DFT results

The (10-10) face of hcp Os (14.2 Å thick layer) was studied in r2SCAN, where its density of states within about 0.2 eV of the Fermi level equals 0.921 states/eV per atom.
The (100) face of TiMoSi<sub>2</sub> (space group Pmn2<sub>1</sub>) (5.9 Å thick layer) was studied in PBEsol, where its density of states within about 0.2 eV of the Fermi level equals 0.745 states/eV per atom.
The (111) face of L12 HfRh<sub>3</sub> (6.7 Å thick layer) was studied in PBEsol, where its density of states within about 0.2 eV of the Fermi level equals 1.150 states/eV per atom.
The (110) face of B1 ScS (7.3 Å thick layer) was studied in r2SCAN+rVV10, where its density of states within about 0.2 eV of the Fermi level equals 0.558 states/eV per atom.
The (110) face of bcc Mo (6.7 Å thick layer) was studied in PBE, where its density of states within about 0.2 eV of the Fermi level equals 1.041 states/eV per atom.
The (110) face of MgLaAuAl (space group F-43m) (7.6 Å thick layer) was studied in optB88-vdW, where its density of states within about 0.2 eV of the Fermi level equals 0.773 states/eV per atom.
The (11-20) face of Pb<sub>3</sub>Si<sub>5</sub> (space group R3m) (10.7 Å thick layer) was studied in LDA, where its density of states within about 0.2 eV of the Fermi level equals 0.312 states/eV per atom.
A (110) film of WMo2 (about 9 Å thick) was studied in LDA, where its density of states within about 0.2 eV of the Fermi level equals 0.848 states/eV per atom.
Within revPBE, the (010) face of WSiGe (space group Pmmn) (12.1 Å thick layer) is found to have a density of states within about 0.2 eV of the Fermi level of 0.640 states/eV per atom.
Within rVV10, fcc Pd is found to have a density of states within about 0.2 eV of the Fermi level of 2.114 states/eV per atom and a mean Fermi velocity of 2.920 10⁵ m/s.
Hf<sub>4</sub>CN<sub>3</sub> (space group C2/m) was studied in r2SCAN, where its density of states within about 0.2 eV of the Fermi level equals 0.259 states/eV per atom.
Within PBE, the (10-10) surface of TiMoN2 (space group P-3m1) (9.8 Å film) is found to have a density of states within about 0.2 eV of the Fermi level of 0.438 states/eV per atom.
Within AM05, the (110) face of Li<sub>3</sub>Ag (space group Fm-3m) (11.3 Å thick layer) (remark: doubtful) is found to have a density of states within about 0.2 eV of the Fermi level of 0.418 states/eV per atom.
Within optB88-vdW, a 2D sheet of Ta<sub>2</sub>PdSe<sub>6</sub> (space group C2/m) (1L) is found to have a density of states within about 0.2 eV of the Fermi level of 0.130 states/eV per atom.
A sheet of tetragonal FeTe (space group P4/nmm) (3 layers) was studied in PBE+D3(BJ), where its density of states within about 0.2 eV of the Fermi level equals 0.620 states/eV per atom, its spin polarisation near the Fermi level equals 19.32 % and its largest spin moment on one atom equals 2.046 μB.
The (100) surface of LaPd2Ge2 (space group I4/mmm) (8.7 Å film) was studied in PBEsol, where its density of states within about 0.2 eV of the Fermi level equals 0.626 states/eV per atom.